Task: estimate the GGA-PBEsol result for a single Ru adatom on Ti(0001) under 3% of biaxial compression (remark: probably depends on the cell's size; the clean slab's structure differs between functionals).
Answer: nearest-neighbour distance to Ti at the saddle point for the most facile hop 2.23 Å, height above the topmost atom of the clean surface at the saddle point of the lowest-barrier hop 1.24 Å and magnitude of the adatom's Hirshfeld spin moment at the transition state of the lowest-barrier hop 0.00 μB

Q: What does rev-vdW-DF2 give for a single H atom adsorbed on clean TiN(111) with Ti as the outermost layer (remark: the program warned about an electronic state)?
A: The nearest-neighbour distance to Ti at the saddle point for the most facile hop is 1.92 Å, the height above the topmost atom of the clean surface at the saddle point of the lowest-barrier hop is 1.22 Å, the QTAIM (Bader) charge at the saddle point of the lowest-barrier hop is -0.64 e and the magnitude of the adatom's Hirshfeld spin moment at the transition state of the lowest-barrier hop is 0.02 μB.